We ran r2SCAN on VTiTaGe3 in Imm2 (at 10 GPa) and found that its longest Ge bond length in the first coordination shell is 2.578 Å and its volume strain εV is -6.198 %.